Calculated properties

1. Ti<sub>4</sub>CrFeC<sub>4</sub>H<sub>2</sub> (P4mm): GGA-PBEsol magnetization M 0.05 μB/atom
2. Ba2Co2O5 (I41/amd): r²SCAN magnetization M 0.00 μB/atom
3. MgFe<sub>2</sub>ZnGe<sub>2</sub> (P4/nmm): r²SCAN magnetization M 0.81 μB/atom
4. YRhO<sub>3</sub> (Pnma): r²SCAN+rVV10 magnetization M 0.00 μB/atom